Calculated properties

compound; symmetry; functional; result
SrAlTcO6; P312; r²SCAN; "optical permittivity ε_opt 4.47; min. optical phonon freq. 79 cm^-1; maximum zone-center phonon frequency with LO-TO splitting 791 cm^-1; wavenumber span over which the real part of the dielectric function ε_1 is negative, within 770 to 1250 cm⁻¹ 1 cm^-1"
MgMn2B4; Immm; r²SCAN; formation energy -0.28 eV/atom
RbCu2S2; I4/mmm; r²SCAN; formation energy -0.70 eV/atom
tetragonal Ba2Bi; I4/mmm, tetragonal; r2SCAN+rVV10; V/N 50.2 Å³/atom
monoclinic B6Co2Nb3; C2/m, monoclinic; r²SCAN; "ρ_calc 7.35 g/cm3; energy above the convex hull of competing phases 4 meV per atom; cohesive energy (E_coh) 6.61 eV/atom; DOS at the Fermi level 0.36 per eV per atom"
tetragonal BiLaO2Se; I4mm, tetragonal; r2SCAN+rVV10; magnetization M 0.00 μB/atom
trigonal Cl7Nb3Te; P-3m1, trigonal; HSE; calculated band-gap energy 1.57 eV
trigonal SSeTa; P3m1, trigonal; r²SCAN; "hyperbolic bandwidth 0.28 eV; C*_ab 25; L* 70; a* 4; b* color value (+ yellow, − blue) 25; lowest of the three principal plasma energies 2.53 eV"
orthorhombic IrLuSi; Pnma, orthorhombic; GGA-PBE; formation energy -1.08 eV/atom
AgAuWSe4; I222; r2SCAN+rVV10; "ρ_calc 7.29 g/cm3; energy above the convex hull of competing phases 135 meV per atom; cohesive energy (E_coh) 3.93 eV/atom"
InSb2Se4Br; C2/m; r2SCAN+rVV10; magnetization M 0.00 μB/atom
trigonal B2HfK2O6; P-3, trigonal; HSE; "calculated minimum vertical gap between the valence and conduction bands 5.94 eV; calculated band-gap energy (incl. SOC) 5.94 eV"